First-principles data

Q: What does GGA-PBEsol give for a neutral Si-on-Ge antisite (next to 4 Ge, 5 Pd and 1 Zr) in monoclinic ZrPd₃Ge₃Si (Pm, monoclinic) (32-atom simulation cell, with respect to the elemental phases)?
A: The ΔEf is -0.16 eV.

Task: estimate the HSE result for the (112̄0) rhombohedral BaPd₂Ga surface (R3̄m, rhombohedral) (slab thickness = 6.6 Å) (remark: doubtful: it includes the strain energy of another functional's geometry).
Answer: E_surf 0.79 J/m2

Q: What does r²SCAN give for a neutral Cu vacancy (next to 4 Ag, 4 Co and 4 Cu) in CoAgCu3 (I4mm) (25-atom cell, from the pure elements) (remark: doubtful: the cells may be in different spin or electronic states, so their differences needn't come from the stated change)?
A: The ΔEf is 0.80 eV.

Q: What does r²SCAN give for Pd substituting for Ge in Bi4Ge3O12 (I-43d) (1 in 6)?
A: The cell spin magnetic moment is 2 μ_B and the largest local magnetic moment (spin contribution) is 0.733 μ_B.

Q: What does r²SCAN+SOC give for a La-on-Y substitution in hexagonal Mg₇Y₃Ru (P6₃/mmc, hexagonal) (substitution level 1/12)?
A: The electronic DOS in a window of about ±0.4 eV centered on the Fermi energy is 0.612 states/eV per atom.

Task: estimate the SevenNet-l3i5 (machine-learned potential) result for monoclinic Y₆MgZn₃Ga₂ (Cm, monoclinic).
Answer: enthalpy of formation -0.43 eV/atom

Task: estimate the HSEsol result for the (0001) rhombohedral Fe₄Co₃ surface (R3̄m, rhombohedral) (slab thickness = 5.7 Å) (remark: doubtful: it includes the strain energy of another functional's geometry).
Answer: E_surf 2.66 J/m2

Task: estimate the N12 result for monoclinic CdGePAs (Cc, monoclinic) (remark: doubtful: it includes the strain energy of another functional's geometry).
Answer: enthalpy of formation -0.07 eV/atom

Q: What does GGA-PBEsol give for the (010) orthorhombic GaAl₄P₄As surface (Imm2, orthorhombic) (slab thickness = 9.7 Å)?
A: The ionization potential is 5.35 eV.

Task: estimate the HSE result for monoclinic Pb₂Ta₂O₇ (C2/m, monoclinic).
Answer: calculated band-gap energy 4.13 eV

Q: What does GGA-PBEsol give for a Cd-on-Nb substitution in L12 NbRu₃ (substitution level 1/8)?
A: The electronic DOS in a window of about ±0.4 eV centered on the Fermi energy is 1.148 states/eV per atom.

Measurements on undoped ZnGeAs2 (chalcopyrite, I-42d) find a band gap of 1.15 eV (300 K).
Task: estimate the GGA-PBEsol result for Ga substituting for Ge in chalcopyrite ZnGeAs2 (I-42d) (1 in 10).
Answer: calculated largest gap near EF 0.202 eV and calculated electronic gap between occupied and empty levels 0.000 eV

Q: What does AM05 give for a Nb-on-Zr substitution in AlB2-type ZrB₂ (substitution level 1/8)?
A: The electronic DOS in a window of about ±0.4 eV centered on the Fermi energy is 0.150 states/eV per atom.

Task: estimate the MS0 result for a Mo-on-Zr substitution in cubic Ba₂ScZrO₆ (Fm3̄m, cubic) (substitution level 1/4) (remark: doubtful).
Answer: electronic DOS in a window of about ±0.4 eV centered on the Fermi energy 0.493 states/eV per atom

Q: What does DFT-LDA give for tetragonal Be₂SnSiP₄ (I4̄, tetragonal)?
A: The directionally averaged hole effective mass (harmonic mean) is 0.259 mₑ.

Q: What does HSE give for BaIn2Te4 (P4/nbm)?
A: The calculated smallest valence-to-conduction band gap at the same k-point is 1.631 eV.

Task: estimate the TASK result for triclinic CsAgRuBr₃Cl₃ (P1, triclinic).
Answer: magnetization M 0.22 μB/atom

Task: estimate the r²SCAN result for CaMg2ZnN (P4/mmm).
Answer: D_calc 3.119 g/cm³, average nearest-neighbor distance 2.384 Å, a-axis length 4.310 Å, length of lattice vector c 4.818 Å, average distance from Ca to its 2 nearest neighbors 2.409 Å and average distance from Mg to its 2 nearest neighbors 2.155 Å

Q: What does r²SCAN give for tetragonal PdPtGe (I4̄m2, tetragonal)?
A: The enthalpy of formation is -0.46 eV/atom.

Task: estimate the GGA-PBEsol result for a Na-on-Sr substitution in monoclinic SrIrGe₂ (C2/c, monoclinic) (substitution level 1/8).
Answer: substitutional energy 1.83 eV

Task: estimate the HSE result for the (010) surface of Cs2WO2F4 (C2/m) (9.2 Å film).
Answer: E_surf 0.18 J/m2

Task: estimate the GGA-PBEsol result for cubic Zr₄CuSe₄S₄ (F4̄3m, cubic) (remark: without LO-TO splitting).
Answer: highest phonon wavenumber at q = 0 (without LO–TO splitting) 367 cm⁻¹

Q: What does SevenNet-0 (machine-learned potential) give for Zn substituting for Pt in fluorite-type PtAl2 (Fm-3m) (1 in 8)?
A: The substitutional energy is 2.68 eV.

Task: estimate the r²SCAN+rVV10 result for an atomically thin sheet of tetragonal ZrOTe (P4/nmm, tetragonal) (1 ML).
Answer: enthalpy of formation -2.36 eV/atom

Q: What does HSE give for monoclinic Mg₆Zn₃HgS₂Te₈ (Cm, monoclinic)?
A: The enthalpy of formation is -0.84 eV/atom.

Q: What does GGA-PBEsol give for a neutral Rh-site vacancy in rhombohedral Nb₄Rh (R3̄m, rhombohedral) (35-atom supercell, Nb-rich conditions)?
A: The ΔEf is 3.06 eV.

Q: What does MVS give for monoclinic Rh₅Sn (C2/m, monoclinic)?
A: The electronic DOS in a window of about ±0.2 eV centered on the Fermi energy is 1.378 states/eV per atom.

Task: estimate the r²SCAN+rVV10 result for a Nb-on-vanadium substitution in rhombohedral Ta₂V₃Mo (R3̄m, rhombohedral) (substitution level 1/12) (remark: doubtful: the average over energy may be far from the value at the Fermi level itself, and can even change the other way).
Answer: electronic DOS in a window of about ±0.4 eV centered on the Fermi energy 0.642 states/eV per atom

Task: estimate the SG4 result for Rh substituting for Ir (next to 4 Ir and 8 Nb) in Nb3Ir4Zn (P4/mmm) (1 in 16).
Answer: electronic DOS in a window of about ±0.4 eV centered on the Fermi energy 0.790 states/eV per atom

Task: estimate the DD-RSH-CAM result for NaH2I (P21/m).
Answer: calculated largest gap near EF 7.309 eV and calculated electronic gap between occupied and empty levels 7.309 eV

Q: What does rev-vdW-DF2 give for an In-on-Zr substitution (site 1 of 2) in trigonal HfZrSe₂Te₂ (P3m1, trigonal) (substitution level 1/6)?
A: The electronic DOS in a window of about ±0.4 eV centered on the Fermi energy is 0.256 states/eV per atom.

Q: What does MACE-MPA-0 (machine-learned potential) give for a neutral O-site vacancy in rhombohedral KNbO₃ (R3m, rhombohedral) (35-atom simulation cell, with respect to the elemental phases)?
A: The ΔEf is 4.33 eV.